## Pca2₁ ZrO₂ with 6.25% Ga on cation sites and 3.12% F on anion sites, zero pressure, one Zr₃₀Ga₂O₆₂F₂ SQS
r²SCAN+rVV10 results
Ga effective coordination number: 4.6
mean bond distance of Ga to its bonded neighbours: 1.957 angstrom
Zr effective coordination number: 6.6
mean bond distance of Zr to its bonded neighbours: 2.140 angstrom
O effective coordination number: 3.3
mean bond distance of O to its bonded neighbours: 2.128 angstrom

## a-Al₂O₃ slab with 7.2 surface OH per nm², reaction OH* + BuNH2 → C4H10N* + H2O (BuNH2 = butylamine), cell footprint 1.11 nm², gas pressure set to 10 Pa
transition-state theory on optB88-vdW//r²SCAN+rVV10 results
remark: r2SCAN+rVV10 missed its lab check on sticking probabilities; one patch of a glass that a learned potential made; the slab has a lower form
activation energy of the reaction from the adsorbed state, from the local Arrhenius slope at 250 °C: 1.55 eV
log10 of the rate constant from the adsorbed state in s⁻¹ at 250 °C: -2.1
log10 k_r (reverse reaction, k_r in s⁻¹) at 250 °C: 10.0
log10 γ (γ = reaction probability per collision) at 250 °C: -4.8

## gas-phase reaction TaH → Ta + H
ωB97M(2)//PBE0-D3(BJ) results
remark: not checked against measurements; spin-orbit coupling is treated only roughly; a ground state's spin is unsure
enthalpy of bond dissociation at 298 K: 221.4 kJ mol⁻¹

## aqueous cleavage of the B-O bond of B(OH)2-OSi(OH)3 (a cluster model of borosilicate glass) by H2O2 (keeping its O-O bond), 1 M etchant, 3 more waters treated explicitly, associative channel
LC-ωPBE-D3(BJ)/SMD//B3LYP-D4 results
remark: this method missed its lab check; in ωB97M-V/SMD it lies below a neighboring minimum, so is no barrier from that side
ΔG‡(TS1) vs. separated reactants (B–O formation + H transfer, 25 °C): 45.1 kJ mol⁻¹

## amorphous mixed oxide of indium, gallium and zinc in the atomic proportions 3:2:1, Zn atom (neighbours O at 1.93, 1.98, 2.00 and 2.01 Å; nearest metal In at 2.97 Å; 3.75 Å from the defect) at interstitial H (charge 0; as H on metal; nearest metals Zn at 1.7 Å, Ga at 2.5 Å, In at 2.8 Å, Ga at 2.9 Å and In at 2.9 Å)
r²SCAN results
remark: a learned potential made the glass; this form is never the stable one in HSE06
local s spin magnetization inside the PAW sphere: -0.001 electrons
on-site p spin magnetisation within the PAW radius: 0.000 electrons
d component of the site-projected spin magnetisation (PAW sphere): 0.007 electrons

## F-adsorbed bcc Mo(111), 1 F atom per simulation cell, slab cell with in-plane area A = 155 Å^2
r²SCAN results
mean length of the Mo–F bonds joining the added atoms to the substrate: 1.88 angstrom

## elementary step SiFCH₃* → SiCH₃* + F* on the Ni-terminated (100) surface of δ-Ni₂Si (axes b < a < c)
rev-vdW-DF2 results
d_TS(Si-F), breaking bond: 2.15 angstrom
abs(ν_imag) at the TS, rigid slab: 168 cm^-1
transition-state net Bader charge of the adsorbate: -0.09 e
E_ZPE(TS) − E_ZPE(IS): -0.02 eV

## bare Cu(111) surface, etch step CCl4(g) → CCl3 (on 3 Cu) + Cl (on 3 Cu), where the CCl3 is held only through its Cl, with no bond from its C to the surface (CCl4 breaking its C-Cl bond), A = 0.88 nm² per surface cell
rev-vdW-DF2//r²SCAN+rVV10 results
remark: not checked against measurements; a far lower form of the product probably exists
reverse reaction barrier: 0.93 eV

## AlH₂F adsorbed on Al-terminated γ-TiAl(110)
r²SCAN+rVV10//rev-vdW-DF2 results
remark: the same calculation in rev-vdW-DF2 missed its lab check; a bond is so stretched that an adsorbate may be little more than its pieces; the slab's lower magnetic state isn't used
E_ads (negative if bound): -2.28 eV
formation energy w.r.t. Al(s) + HF(g) + H₂(g): -2.61 eV

## gaseous CH3I, name: iodomethane
r²SCAN-D4//ωB97X-D3(BJ) results
first adiabatic ionization energy: 9.30 eV

## HfZrO4 (Pc), F on O's site next to interstitial H, polar orthorhombic phase, Hf and Zr in alternate (001) planes, charge +1, spin 1/2, on the O site with 1 Hf and 2 Zr at a mean 2.11 Å, about C1 symmetry, nucleus: Zr with 6 O at 2.10 to 2.40 Å and 1 F at 2.20 Å, with the most spin
DD-PBE0 on HSE06 geometries results
remark: not checked against measurements; this charge is never the stable one
C_Q(⁹¹Zr): 21.4 MHz

## Br-Si(100) surface (2×1, 1 Br on each dimer atom), etch step (*Si)2(*SiBr)SiBr + HF(g) → (*Si)2(*SiBr)SiF + HBr(g) (HF replacing Br), 1.18 nm² slab model
r²SCAN+rVV10 results
dipole change Δμ per cell along the outward surface normal (TS minus starting surface): 0.06 e Å
charge q on the reacting Si at the TS geometry by Hirshfeld partitioning: 0.14 e
charge q on the reacting Br at the TS geometry by Hirshfeld partitioning: -0.03 e
charge q on the reacting F at the TS geometry by Hirshfeld partitioning: -0.13 e
charge q on the reacting H at the TS geometry by Hirshfeld partitioning: 0.08 e
outward dipole difference per cell, μ_final − μ_initial, between the surfaces after and before the step, with any gaseous product desorbed: -0.05 e Å

## polar orthorhombic (Pca21) HfO2 with Gd on 3.12% of the cation sites and Nb on 3.12% of the cation sites, stress-free, one quasi-random Hf30GdNbO64 cell, lowest unconstrained path found for polarization reversal in 32 formula units
HSE06 on r²SCAN+rVV10 geometries results
remark: 4f levels left out
calculated band-gap energy (at the transition state): 4.68 eV

## polar orthorhombic (Pca21) HfO₂ with Ce on 6.25% of the cation sites, coherent with the (001) plane of the polar phase at -2% biaxial strain, in its own most stable orientation, one SQS supercell (Hf₃₀Ce₂O₆₄)
HSE06 on r²SCAN+rVV10 geometries results
remark: not checked against measurements
highest occupied state relative to that of the polar Pca2_1 film (anion alignment): -0.04 eV
CBM position referenced to the CBM of the polar Pca21 film, using anion alignment: -0.14 eV

## clean TiN(100) slab versus an a-Si₃N₄ slab with mixed termination (4.3 NH₂ + 4.3 NH per nm²), initial uptake of RuO4 after the inhibitor N,N-dimethylaniline (100 Pa; a layer with a one-molecule gap in each cell wherever it stays), precursor partial pressure 10 Pa
transition-state theory on rev-vdW-DF2//r²SCAN+rVV10 (no better than guessing on published processes) results
remark: this method missed its lab check on sticking probabilities; first steps on ideal surfaces, not a film's selectivity; one patch of a glass that a learned potential made; the slab has a lower form; this approach missed its lab check on selectivity
log10 of the uptake rate on TiN(100) over that on Si₃N₄ at 150 °C: 9.5
log10 of the uptake rate on TiN(100) over that on Si₃N₄ at 250 °C: 9.0

## gas-phase reaction Mo(N(CH3)2)4 + SiH3OH → Mo(N(CH3)2)3(OSiH3) + HN(CH3)2, second reactant: a molecular model of a lone silanol, in its smallest model; surface modeled: silica
transition-state theory with Eckart tunneling on ωB97M-V//ωB97X-D3(BJ) results
remark: not checked against measurements; overstated, as the saddle lies below the reactants
log10 k_HPL at 100 °C (k in cm³/molecule/s): -13.1
log10 k_HPL at 200 °C (k in cm³/molecule/s): -13.5
log10 k_HPL at 300 °C (k in cm³/molecule/s): -13.7
log10 k_HPL at 400 °C (k in cm³/molecule/s): -13.8